Simulation summary

r2SCAN+rVV10 predicts that initially bare wurtzite ZnO(10-10) with 4.5 O per 100 Å² each replaced by 2 Cl (in-plane supercell area: 1.34 nm2) (remark: a rebuilt layer, which a real surface needn't reach) has an initial mean Bader charge of surface Zn later bonded to 1 added Cl of 1.27 e, a ⟨q_Bader⟩ after modification, surface Zn coordinated by 1 added Cl of 1.27 e, a d_bb(Zn–O), mean over intact back bonds, before modification, surface Zn bonded to 1 added Cl of 1.940 Å and a ⟨d(Zn–O)⟩ of the intact back bonds after modification for surface Zn bonded to 1 of the added Cl atoms of 1.950 Å.
r2SCAN+rVV10 gives initially bare GaN(10-10), after adsorbing 1.0 HCl per nm² (0.99 nm² cell) an initial mean Bader charge of surface Ga later bonded to 1 added Cl of 1.55 e, a ⟨q_Bader⟩ after modification, surface Ga coordinated by 1 added Cl of 1.69 e, a d_bb(Ga–N), mean over intact back bonds, before modification, surface Ga bonded to 1 added Cl of 1.867 Å and a ⟨d(Ga–N)⟩ of the intact back bonds after modification for surface Ga bonded to 1 of the added Cl atoms of 1.942 Å.
r2SCAN+rVV10 predicts that InGaZnO4 (amorphous, initially clean) + 12.0 H(ads) per nm² (in-plane supercell area: 1.16 nm2) (remark: a rebuilt layer, which a real surface needn't reach; one patch of a glass that a learned potential made) has an initial mean Bader charge of surface Zn later bonded to 1 added H of 1.28 e, a ⟨q_Bader⟩ after modification, surface Zn coordinated by 1 added H of 1.21 e, a d_bb(Zn–O), mean over intact back bonds, before modification, surface Zn bonded to 1 added H of 1.912 Å and a ⟨d(Zn–O)⟩ of the intact back bonds after modification for surface Zn bonded to 1 of the added H atoms of 1.943 Å.
r2SCAN+rVV10 gives initially bare NiSi(010), in the setting Pnma, whose b is the shortest axis, after adsorbing 14.2 Cl per nm² (1.13 nm² cell) (remark: a rebuilt layer, which a real surface needn't reach; the starting surface has a lower form) an initial mean Bader charge of surface Si later bonded to 1 added Cl of 0.29 e, a ⟨q_Bader⟩ after modification, surface Si coordinated by 1 added Cl of 0.99 e, a pre-modification mean length of intact back-bonds to Ni and Si at surface Si sites that receive 1 added Cl of 2.378 Å and a mean bond distance ⟨r⟩ after surface treatment for the surviving backbonds to Ni and Si of a surface Si atom with 1 newly attached Cl of 2.398 Å.
r2SCAN+rVV10 predicts that fluorinated α-Al2O3(0001) with a bridging F coverage of 15.3 per nm², in which 2.2 O per nm² have been replaced by 2 F each (in-plane supercell area: 1.37 nm2) (remark: a rebuilt layer, which a real surface needn't reach) has an initial mean Bader charge on lifted surface Al with 2 bonds to added F of 2.62 e, an average Bader charge after modification on lifted surface Al bonded to 2 added F of 2.64 e, a mean length of the intact back bonds to F before the modification (lifted surface Al bonded to 2 F of the added atoms) of 1.801 Å and a mean length of the intact back bonds to F after the modification (lifted surface Al bonded to 2 F of the added atoms) of 1.797 Å.
r2SCAN+rVV10 predicts that O-covered diamond(100) at 23.7 O atoms/nm², starting from the clean (2×1) symmetric-dimer surface (in-plane supercell area: 1.01 nm2) (remark: a rebuilt layer, which a real surface needn't reach; r2SCAN+rVV10's magnetism here may be an artefact) has an initial mean Bader charge of surface C later bonded to 1 added O of 0.00 e, a ⟨q_Bader⟩ after modification, surface C coordinated by 1 added O of 0.71 e, an initial mean bond distance to back-bonded C neighbours, intact bonds, for surface C that takes up 1 added O of 1.520 Å and an average backbond length to C after the modification for surface C bound to 1 of the added O (intact backbonds only) of 1.542 Å.
r2SCAN+rVV10 predicts that F-substituted bixbyite In2O3(111) (initially bare, 1.7 O nm⁻² replaced, 2 F for each) (in-plane supercell area: 1.78 nm2) has an initial mean Bader charge of surface In later bonded to 1 added F of 1.92 e, a ⟨q_Bader⟩ after modification, surface In coordinated by 1 added F of 1.97 e, a d_bb(In–O), mean over intact back bonds, before modification, surface In bonded to 1 added F of 2.196 Å and a ⟨d(In–O)⟩ of the intact back bonds after modification for surface In bonded to 1 of the added F atoms of 2.190 Å.
r2SCAN+rVV10 predicts that bare Al(111) following oxygen adsorption, 14.5 × 10¹⁴ cm⁻² O added (in-plane supercell area: 0.83 nm2) has an initial mean Bader charge of surface Al later bonded to 3 added O of 0.01 e, a ⟨q_Bader⟩ after modification, surface Al coordinated by 3 added O of 2.10 e, an initial mean bond distance to back-bonded Al neighbours, intact bonds, for surface Al that takes up 3 added O of 2.833 Å and an average backbond length to Al after the modification for surface Al bound to 3 of the added O (intact backbonds only) of 2.846 Å.